Computed values

CrGdF₆ in R3̄ was studied in r2SCAN+U, where its shear modulus equals 20 GPa and its Young's modulus equals 37 GPa.
Within r2SCAN, Sc₃BO₆ in Pnma is found to have a shear modulus of 86 GPa and a Young's modulus of 223 GPa.
Heusler GaMnCo₂ in Fm3̄m was studied in r2SCAN, where its shear modulus equals 102 GPa and its Young's modulus equals 261 GPa.
InHo₂Te in Cmcm was studied in r2SCAN+rVV10, where its shear modulus equals 39 GPa and its Young's modulus equals 98 GPa.
GeV₂O₆ in P1̄ was studied in r2SCAN+U, where its shear modulus equals 69 GPa and its Young's modulus equals 181 GPa.
MoTiB₂ in Amm2 was studied in r2SCAN, where its shear modulus equals 226 GPa and its Young's modulus equals 533 GPa.
Within r2SCAN, AlCdCuTe₃ in Cm is found to have a shear modulus of 21 GPa and a Young's modulus of 56 GPa.
Within r2SCAN+U+rVV10, Co₃Li₂O₆ in Cc is found to have a shear modulus of 63 GPa and a Young's modulus of 163 GPa.
Within r2SCAN, Zn₅Ni₆Y₃ in Immm is found to have a shear modulus of 40 GPa and a Young's modulus of 107 GPa.
AlW₃V₄ in Im3̄m was studied in r2SCAN, where its shear modulus equals 110 GPa and its Young's modulus equals 287 GPa.
antiperovskite AlCe₃N was studied in r2SCAN, where its shear modulus equals 47 GPa and its Young's modulus equals 113 GPa.
Within r2SCAN+U, Na3TiF6 in P21/c is found to have a shear modulus of 19 GPa and a Young's modulus of 50 GPa.
Within r2SCAN, Ta₆Si₅ in Ibam is found to have a shear modulus of 118 GPa and a Young's modulus of 300 GPa.
Ag₃CsSe₂ in C2/m was studied in r2SCAN+rVV10, where its shear modulus equals 15 GPa and its Young's modulus equals 38 GPa.
Within r2SCAN+rVV10, rutile GeO2 in P42/mnm is found to have a shear modulus of 150 GPa and a Young's modulus of 376 GPa. As measured, GeO2 (P42/mnm) has a shear modulus of 150 GPa (tetragonal) and a Young's modulus of 378 GPa (tetragonal).
AlMoO3 in P21/c was studied in r2SCAN+U, where its shear modulus equals 112 GPa and its Young's modulus equals 289 GPa.
Within r2SCAN, Ta4CoC2 in P63/mmc is found to have a shear modulus of 112 GPa and a Young's modulus of 291 GPa.
CdHg₂SeS₂ in Imm2 was studied in r2SCAN+rVV10, where its shear modulus equals 14 GPa and its Young's modulus equals 38 GPa.
Rh2In3 in P-3m1 was studied in r2SCAN, where its shear modulus equals 47 GPa and its Young's modulus equals 126 GPa.
Within r2SCAN, RuZnO₄ in P2/c is found to have a shear modulus of 62 GPa and a Young's modulus of 164 GPa.
Within r2SCAN+rVV10, ZnCu₂SiTe₃S in Cm is found to have a shear modulus of 30 GPa and a Young's modulus of 78 GPa.
Sr2AgAl3 in Cm was studied in r2SCAN, where its shear modulus equals 27 GPa and its Young's modulus equals 67 GPa.
Y3Mg5 in Cmmm was studied in r2SCAN, where its shear modulus equals 27 GPa and its Young's modulus equals 67 GPa.
Within r2SCAN+rVV10, SmLiTe₂ in R3̄m is found to have a shear modulus of 21 GPa and a Young's modulus of 52 GPa.